formula; system; method; result
the fifth transition state in the aqueous cleavage of the W-O bond of WO2(OH)-OWO2OH (a cluster model of WO3) by H2O2 (keeping its O-O bond); "3 further explicit waters, etchant at 1 mol/L, a path on which the metal first binds the new group; at this point: W-O breaks"; B3LYP-D4/C-PCM; "length of the W–O bond to the leaving group 3.104 Å; magnitude of the imaginary wavenumber 68 1/cm"
the gas-phase protolysis WO(OH)2Cl2 + H2O → WO(OH)3Cl + HCl; -; ωB97X-D3(BJ); "newly formed W–O bond distance in product 1 1.89 Å; Mayer bond order of the first product's new tungsten–oxygen bond 1.12; q_Hirshfeld(W) in product 1 0.86 e; H-Cl bond length in the second product (bond formed by the reaction) 1.28 Å; Mayer bond order of the new H-Cl bond in the second product 0.99"